With DFT-r2SCAN, we obtain for an In atom (bonded to 5 O; 3.79 Å from the defect) at interstitial H (charge -1; as H on metal; nearest metals In at 1.8 Å, In at 1.9 Å, In at 2.8 Å, In at 2.9 Å and In at 3.5 Å) in a-In₂O₃ (remark: not checked against measurements; a learned potential made the glass; usually not the lowest form at this charge; without the cell's charged background, about 0.2 eV higher per unit of positive charge; with the core hole its sign may differ) an initial-state In 1s binding energy relative to the average for indium in the defect-free film of -0.20 eV and an initial-state In 1s core-level shift (CLS) from the same atom's binding energy in the pristine structure of -0.27 eV.